First-principles data

With r²SCAN+rVV10, we obtain for the reaction H2O(g) → OH* + H* (dissociative adsorption; OH goes to the In atom and H to the P atom) at two top atoms that face each other across a trough (bare In and bare P) on clean (110) surface of InP (1.47 nm² cell) a saddle-point distance R(O···In) of the bond formed in the reaction of 2.15 Å, a saddle-point distance R(H···P) of the bond formed in the reaction of 1.54 Å, a saddle-point distance R(O···H) of the bond broken in the reaction of 1.56 Å and a transition-state ν_imag (lower bound) of 460 cm-1.